Simulation summary

an O vacancy with added H near the interface of amorphous Al2O3 on bixbyite In2O3(001), 7.3 Å into the bixbyite In2O3 from interface 1
functional: HSE
remark: one site in one model; a metastable level; the passivant doesn't stay bonded at the defect; this method missed its lab check
ε(+2/+1) − E_VBM of bixbyite In2O3: 1.61 eV